Simulation summary

| formula | space group | system | theory | remark | surface energy [J/m2] |
|---|---|---|---|---|---|
| ScInSe2 | R3m | (11-20) surface, 5.7 Å film | HISS+SOC | doubtful: it includes the strain energy of another functional's geometry | 0.54 |
| intermetallic Mn<sub>3</sub>Fe<sub>4</sub>Co<sub>2</sub>Ni | Pmmm | (110) facet, 8.0 Å thick layer | PET-OMat-S (machine-learned potential) | - | 2.14 |
| intermetallic Ti<sub>2</sub>Pt<sub>3</sub>Zn<sub>2</sub> | R-3m | (10-11) facet, 11.2 Å thick layer | DFT (LDA) | doubtful: it includes the strain energy of another functional's geometry | 2.03 |
| intermetallic IrPt<sub>4</sub>Pd<sub>3</sub> | I4/mmm | (100) facet, 9.7 Å thick layer | DFT (r2SCAN) | - | 2.10 |
| CdCu<sub>2</sub>SiS<sub>3</sub>Se | Cm | (010) facet, 11.6 Å thick layer | PET-OMat-S (machine-learned potential) | - | 0.45 |
| intermetallic V<sub>8</sub>Mo | I4/mmm | (100) facet, 13.4 Å thick layer | SevenNet-0 (machine-learned potential) | - | 3.00 |
| Zn3SSeTe (100) surface | No. 44 | 10.1 Å thick film | Stillinger-Weber (force field) | - | 0.89 |
| intermetallic Hf<sub>2</sub>Zn<sub>2</sub>Ga | Cmmm | (110) facet, 12.0 Å thick layer | PET-MAD-S 1.6 (machine-learned potential) | - | 2.05 |
| SrCa2Zn2 | Cmmm | (100) surface, 4.4 Å film | r2SCAN+SOC | doubtful: it includes the strain energy of another functional's geometry | 0.62 |
| Sr6MgAg | I4/mmm | (100) surface, 11.4 Å film | MACE-MPA-0 (machine-learned potential) | - | 0.32 |
| silver zinc gallium sulfide AgZnGaS<sub>3</sub> | Cm | (010) facet, 9.5 Å thick layer | DFT (LDA) | doubtful: it includes the strain energy of another functional's geometry | 0.53 |
| strontium technetium oxide SrTcO<sub>3</sub> | C2/m | (110) facet, 10.4 Å thick layer | DFT-PBEsol | - | 0.80 |
| magnesium cadmium zinc sulfide MgCdZnS<sub>3</sub> | Imm2 | (100) facet, 7.9 Å thick layer | DFT (r2SCAN) | - | 0.54 |
| intermetallic Ta<sub>2</sub>WMo<sub>8</sub> | C2/m | (001) facet, 6.8 Å thick layer | r2SCAN+SOC | doubtful: it includes the strain energy of another functional's geometry | 3.54 |
| Y<sub>6</sub>As<sub>5</sub>Bi | C2/m | (010) facet, 6.2 Å thick layer | MACE-MPA-0 (machine-learned potential) | - | 1.44 |
| PdAl3 | Pnma | (100) surface, 10.1 Å film | DFT-PBEsol | doubtful: the cells may differ in a second way, such as a distortion that only some of them made, so their differences needn't come from the stated change | 1.51 |